First-principles data

Crystal, Space group, System, Theory, Remark, Result
Ga1 Ge2 V5, No. 15, "point defect Ge_{Ga}⁰, 32-atom cell, chemical potentials of the pure elements", rev-vdW-DF2, doubtful: it includes the strain energy of another functional's geometry, ΔE_f -0.3 eV
Ni5AlSe2, I4/mmm, -, rVV10, -, softest optical mode frequency at q = 0 (negative if unstable) 83.34 cm^-1
ordered Al0.5In0.25Ga0.25Te0.25Se0.25S0.5, No. 6, -, PBEsol, -, volume 27 Å^3/atom
Mg8 Sr1 Zn4, No. 12, -, HSE06, doubtful, DOS within ~0.4 eV of E_F 0.328 states/eV per atom
Sr2LaLuF10, C2, -, PBEsol, doubtful: the cell and its end members may not have kept one structure, mixing energy relative to SrLuF5 and SrLaF5 in the C2/c structure 8.031 meV atom⁻¹
Co2 Ni3 Si10, No. 71, -, r2SCAN, -, volume 13 Å^3/atom
ordered GaP0.5Sb0.5, No. 156, "(11-20) surface plane, 4.1 Å thick film", HSE06, -, theoretical E_g 2.3 eV
ordered Ga0.2Al0.8As0.2Sb0.8, No. 44, "(100) surface plane, 8.6 Å thick film", r2SCAN, -, surface formation energy 0.6 J/m2